Computed values

| formula | space group | theory | result |
|---|---|---|---|
| orthorhombic Cu2PbSnSeTe3 | Ama2 | GGA-PBEsol | mh* (harmonic average over directions) 0.545 mₑ |
| orthorhombic YSc3AlN5 | Imm2 | HSE | strong-absorption edge at α = 10 × 10⁴ cm⁻¹ 2.556 eV; optical reflectivity at a wavelength of 589 nm 25.96 %; RI at 589 nm 3.068; extinction coefficient at 589 nm 0.166; RI at 193 nm 2.630; extinction coefficient at 193 nm 1.374 |